Pd8SbP2 (space group C2/m, monoclinic) was studied in r²SCAN, where its formation enthalpy equals -0.49 eV/atom.
C4H4GaI3N2 (space group P-1, triclinic) was studied in HSE06+D3(BJ) (remark: doubtful: it includes the strain energy of another functional's geometry), where its formation enthalpy equals -0.27 eV/atom.